1. rhombohedral YOF, interstitial titanium: G0W0 from r²SCAN + r²SCAN relaxation energies (remark: a lower state may be missing; less sure for a partly filled d or f shell; the host's gap may be too narrow; not converged with the cell's size; not checked against measurements) ε(+1/0) − E_v 5.81 eV
2. BN in F-43m, Mn on B's site, in its lowest form at each charge: r²SCAN (remark: the spin is unsure; not checked against measurements) ε(0/-1) − E_v 2.57 eV, pressure coefficient of the (0/-1) charge transition level with respect to the valence band edge 9 meV/GPa, linear pressure coefficient of E_CBM − ε(0/-1) -5 meV/GPa
3. polar orthorhombic ZrO₂, interstitial platinum: r²SCAN with HSE06 band edges (remark: a lower state may be missing; spin-orbit coupling matters here, and is left out; less sure for a partly filled d or f shell; an unsure finite-size correction; the host's gap may be too narrow) ε(+4/+2) − E_v 1.68 eV, E_c − ε(+4/+2) 3.82 eV
4. rutile SnO₂ in P4₂/mnm, fluorine-vacancy pair (F(O)–V(O)), global-minimum configuration found for each charge state: HSE (remark: the pair may not be bound; its two charges lie on unlike sites or axes; not checked against measurements) ε(+3/+1) − E_v 1.96 eV, pressure coefficient of the (+3/+1) charge transition level with respect to the valence band edge 2 meV/GPa, linear pressure coefficient of E_CBM − ε(+3/+1) 53 meV/GPa
5. N on Se's site beside N on Se's site in the same plane in free-standing monolayer 2H-WSe2: r²SCAN+rVV10 + spin-orbit coupling (remark: such values missed their lab check) ε(0/-1) − E_v 0.63 eV, E_c − ε(0/-1) 0.78 eV, ε(0/-1) vs. vacuum -4.46 eV, ε(-1/-2) − E_v 1.53 eV, E_c − ε(-1/-2) -0.12 eV, ε(-1/-2) vs. vacuum -3.55 eV
6. wurtzite CdSe in P63mc, interstitial Si: r²SCAN+rVV10 with HSE06 band edges (remark: a lower state may be missing; spin-orbit coupling matters here, and is left out) ε(+2/0) − E_v 1.40 eV, E_c − ε(+2/0) 0.18 eV
7. free-standing 2H-MoTe₂ monolayer with an adsorbed H atom: HSE (remark: the same atoms are lower as another defect; such values missed their lab check) ε(+1/0) − E_v 0.91 eV, E_c − ε(+1/0) 0.66 eV, ε(+1/0) vs. vacuum -4.31 eV, ε(0/-1) − E_v 1.35 eV, E_c − ε(0/-1) 0.22 eV, ε(0/-1) vs. vacuum -3.87 eV
8. K adatom defect on a suspended 1T-HfS₂ monolayer: r²SCAN+rVV10 (remark: a shallow level, mostly set by the cell's size; depends on the cell's size; such values missed their lab check) ε(+1/0) − E_v 1.40 eV, E_c − ε(+1/0) 0.22 eV, ε(+1/0) vs. vacuum -5.30 eV
9. vacancy of S beside a vacancy of S across the layer in free-standing monolayer SnS (puckered): r²SCAN+rVV10 + spin-orbit coupling (remark: an unsure charge correction; such values missed their lab check) ε(+2/+1) − E_v 0.34 eV, E_c − ε(+2/+1) 1.45 eV, ε(+2/+1) vs. vacuum -4.62 eV, ε(-1/-2) − E_v 1.41 eV, E_c − ε(-1/-2) 0.38 eV, ε(-1/-2) vs. vacuum -3.55 eV
10. alpha-As₂Se₃, germanium dopant on a selenium site, Wyckoff position 4e, coordinated by 2 As at 2.43 Å on average: DD-RSH-CAM (remark: a charge may not be stable) ε(0/-1) − E_v 1.34 eV, E_c − ε(0/-1) 0.85 eV, ε(-1/-2) − E_v 1.56 eV, E_c − ε(-1/-2) 0.62 eV
11. ScAl7N8 in Cm, interstitial Ta, an ordered alloy: r²SCAN with HSE06 band edges (remark: a lower state may be missing; spin-orbit coupling matters here, and is left out; less sure for a partly filled d or f shell; an unsure finite-size correction; the host's gap may be too narrow) ε(+5/+4) − E_v 1.45 eV, E_c − ε(+5/+4) 3.90 eV, ε(+4/+3) − E_v 1.88 eV, E_c − ε(+4/+3) 3.47 eV, ε(+3/+2) − E_v 2.84 eV, E_c − ε(+3/+2) 2.51 eV
12. diamond cubic Si in Fd-3m, vacancy of Si next to interstitial H, in its lowest form at each charge: r²SCAN ε(+1/0) − E_v 0.06 eV, pressure coefficient of the (+1/0) charge transition level with respect to the valence band edge -31 meV/GPa, linear pressure coefficient of E_CBM − ε(+1/0) 13 meV/GPa
13. Ta₃N₅ in Cmcm, interstitial titanium: G0W0 from r²SCAN + r²SCAN relaxation energies (remark: a lower state may be missing; less sure for a partly filled d or f shell; a charge may not be stable; not converged with the cell's size; not checked against measurements) ε(+4/+3) − E_v 1.39 eV, ε(+1/0) − E_v 2.06 eV
14. 4H-SiC, beryllium dopant on a silicon site, at the h site of Si, total magnetic moment 2 μ_B for q = 0 and 1 μ_B for q = -1: r²SCAN (remark: the spin is unsure; this method missed its lab check) ε(0/-1) − E_v 0.16 eV, E_c − ε(0/-1) 2.45 eV [experimental value: SiC (phase not stated): defect level above the valence band 0.42 eV (for Be, acceptor, simplified-model analysis, Hall measurements), defect level above the valence band 0.42 eV (for Be, acceptor, first of two levels, simplified model analysis, Hall measurements)]
15. chlorine atom replacing selenium in a free-standing 1T-ZrSe₂ monolayer: r²SCAN+rVV10 (remark: a shallow level, mostly set by the cell's size; depends on the cell's size; such values missed their lab check) ε(+1/0) − E_v 0.68 eV, E_c − ε(+1/0) 0.16 eV, ε(+1/0) vs. vacuum -5.31 eV
16. diamond-cubic Ge in Fd3̄m, vacancy-hydrogen pair (V(Ge)–Hᵢ), N↑ − N↓ equivalent to 1 μB at q = -2 and 0 μB at q = -3: HSE (remark: less sure for a partly filled level) ε(-2/-3) − E_v 0.60 eV, E_c − ε(-2/-3) 0.20 eV
17. alpha-quartz SiO₂, zinc dopant on a silicon site, global-minimum configuration found for each charge state: HSE (remark: not checked against measurements) ε(-1/-2) − E_v 3.20 eV, pressure coefficient of the (-1/-2) charge transition level with respect to the valence band edge 1 meV/GPa, linear pressure coefficient of E_CBM − ε(-1/-2) 104 meV/GPa
18. one Mo adatom on the Se-terminated face of free-standing Janus MoSSe monolayer (2H phase): rev-vdW-DF2 (remark: the same atoms are lower as another defect; such values missed their lab check) ε(+1/0) − E_v 0.73 eV, E_c − ε(+1/0) 0.88 eV, ε(+1/0) vs. vacuum -5.13 eV, ε(0/-1) − E_v 1.44 eV, E_c − ε(0/-1) 0.18 eV, ε(0/-1) vs. vacuum -4.43 eV
19. selenium interstitial embedded in the layer of an unsupported 2H-MoSe₂ monolayer: rev-vdW-DF2 (remark: the same atoms are lower as another defect; its spin or shape changed in this method; such values missed their lab check) ε(0/-1) − E_v 1.58 eV, E_c − ε(0/-1) -0.08 eV, ε(0/-1) vs. vacuum -3.96 eV
20. interstitial Ru in amorphous Y₂Si₂O₇, averaged over the lowest-energy site in each cell: DD-PBE0 on r²SCAN geometries (remark: not checked against measurements; a learned potential made the glass) ε(+4/+3) − E_v 2.16 eV, ε(+3/+2) − E_v 2.97 eV, ε(+2/+1) − E_v 4.27 eV, ε(+1/0) − E_v 4.78 eV, ε(0/-1) − E_v 5.11 eV
21. In4AsP3 in P-43m, interstitial Ta, an ordered alloy: DD-RSH-CAM (remark: a lower state may be missing; spin-orbit coupling matters here, and is left out; less sure for a partly filled d or f shell; a charge may not be stable; this method missed its lab check) ε(+4/+3) − E_v 0.37 eV, E_c − ε(+4/+3) 0.81 eV
22. rhombohedral BaTiO₃, interstitial hydrogen: HSE (remark: a lower state may be missing; the host's gap is unsure; not checked against measurements) ε(+1/0) − E_v 3.54 eV, E_c − ε(+1/0) 0.75 eV
23. free-standing 2H-WS₂ monolayer with an adsorbed B atom: rev-vdW-DF2 (remark: the same atoms are lower as another defect; such values missed their lab check) ε(+1/0) − E_v 1.00 eV, E_c − ε(+1/0) 0.86 eV, ε(+1/0) vs. vacuum -4.93 eV, ε(0/-1) − E_v 1.82 eV, E_c − ε(0/-1) 0.05 eV, ε(0/-1) vs. vacuum -4.11 eV
24. ferroelectric LiTaO₃, interstitial nickel: r²SCAN with HSE06 band edges (remark: a lower state may be missing; less sure for a partly filled d or f shell; a charge may not be stable; the host's gap is unsure) ε(+4/+3) − E_v 1.76 eV, E_c − ε(+4/+3) 3.67 eV, ε(+3/+2) − E_v 1.81 eV, E_c − ε(+3/+2) 3.62 eV
25. wurtzite GaN, potassium dopant on a gallium site, global-minimum configuration found for each charge state: HSE (remark: the spin is unsure; not checked against measurements) ε(0/-1) − E_v 1.19 eV, pressure coefficient of the (0/-1) charge transition level with respect to the valence band edge -1 meV/GPa, linear pressure coefficient of E_CBM − ε(0/-1) 39 meV/GPa
26. YAl₃N₄ in Cm, sulfur dopant on a nitrogen site, ordered compound, not a random alloy, Wyckoff site 2a, 4 × Al at d_avg = 2.02 Å: HSE06 + a hydrogenic model with r²SCAN's band mass (remark: the host's gap may be too narrow; this method missed its lab check) ε(+1/0) − E_v 3.70 eV, E_c − ε(+1/0) 0.04 eV
27. wurtzite AlN in P63mc, Re on Al's site: DD-RSH-CAM (remark: spin-orbit coupling matters here, and is left out; less sure for a partly filled d or f shell; a charge may not be stable) ε(-2/-3) − E_v 6.31 eV, E_c − ε(-2/-3) 0.09 eV
28. orthorhombic YF₃ in Pnma, tin dopant on an yttrium site: G0W0 from r²SCAN + r²SCAN relaxation energies (remark: the host's gap may be too narrow; not converged with the cell's size; not checked against measurements) ε(+1/-1) − E_v 5.77 eV
29. CuAu-ordered GaAlAs2 in P-4m2, Fe on Ga's site, an ordered alloy: DD-RSH-CAM (remark: less sure for a partly filled d or f shell; this method missed its lab check) ε(0/-1) − E_v 0.58 eV, E_c − ε(0/-1) 1.45 eV
30. B-Ta₂O₅, zinc dopant on a tantalum site: r²SCAN with HSE06 band edges (remark: not converged with the cell's size; a lower state may be missing; the carriers may be the host's own; a charge may not be stable; the host's gap is unsure; the carriers probably lie mostly on the host's atoms) ε(+3/+2) − E_v 0.34 eV, E_c − ε(+3/+2) 4.40 eV
31. m-HfO₂, carbon-hydrogen pair (C(O)–Hᵢ), global-minimum configuration found for each charge state: HSE (remark: its two charges lie on unlike sites or axes; not checked against measurements) ε(+1/-1) − E_v 2.88 eV, pressure coefficient of the (+1/-1) charge transition level with respect to the valence band edge 12 meV/GPa, linear pressure coefficient of E_CBM − ε(+1/-1) -12 meV/GPa
32. HfSiO4 in I41/amd, interstitial Mo: DD-RSH-CAM (remark: a lower state may be missing; less sure for a partly filled d or f shell; this method missed its lab check) ε(+5/+3) − E_v 2.87 eV, E_c − ε(+5/+3) 6.00 eV, ε(+3/+2) − E_v 4.19 eV, E_c − ε(+3/+2) 4.68 eV, ε(+2/+1) − E_v 5.38 eV, E_c − ε(+2/+1) 3.48 eV